Simulation summary

oxygen vacancy with added fluorine near the interface between HfO2 and (001) silicon, 0.3 Å into the amorphous HfO2 from interface 1, the upper (001) face of Si against HfO2
functional: r2SCAN
remark: one site in one model; the defect moves or rebonds away from this site; a nearby site is lower; not checked against measurements
binding energy (positive if bound) relative to interstitial F 6.0 Å into the amorphous HfO2 (Fermi level at the VBM of Si): 1.85 eV
binding energy (positive if bound) relative to interstitial F 6.0 Å into the amorphous HfO2 (Fermi level at mid-gap of Si): 1.09 eV
binding energy (positive if bound) relative to interstitial F 6.0 Å into the amorphous HfO2 (Fermi level at the CBM of Si): 0.33 eV